Calculated properties

Task: estimate the B3LYP-D4/C-PCM with no outer waters result for [Pb(C2H7NO)2(H2O)]²⁺(aq) (roughly square pyramidal, singlet, ligand bound by 2 alcohol OH and 2 amine N, protonated at coordinated alcohol O ×2; ligand, in any protonation state: ethanolamine).
Answer: shortest interatomic distance from Pb to the ligand's amine N 2.476 angstrom, longest Pb–N(amine) bond length 2.526 angstrom, shortest bond length from Pb to the ligand's alcohol OH 2.591 Å, longest bond length from Pb to the ligand's alcohol OH 2.650 Å and r(Pb–O_water) 2.787 angstrom